K3Sc2V3O12 (C2/c) | r2SCAN | net magnetic moment μ 0.00 μ_B/atom
TlGe3AsSe5 (P1) | r2SCAN+rVV10 | net magnetic moment μ 0.00 μ_B/atom